| compound | space group | system | functional | lowest optical phonon at the zone centre (negative if imaginary) [cm⁻¹] | mean electronic relative permittivity | long-wavelength refractive index (mean over directions) | birefringence (extraordinary less ordinary index) |
|---|---|---|---|---|---|---|---|
| potassium calcium bismuth iodide (KCaBiI6) | No. 149 | biaxial ε∥ = +1.6%, (0001) plane | r²SCAN | 19.17 | 3.838 | 1.959 | -0.125 |